{"compound": "monoclinic AlGaIn₂S₄", "space_group": "Cm, monoclinic", "system": "-0.5% biaxial strain in the (010) plane", "method": "GGA-PBEsol", "remark": "doubtful", "average ε_∞": 9.771, "directionally averaged long-wavelength refractive index": 3.126}
{"compound": "monoclinic Li₄N₄SnTi", "space_group": "C2/m, monoclinic", "method": "PBEsol+U", "volume per atom [Å³/atom]": 9.4}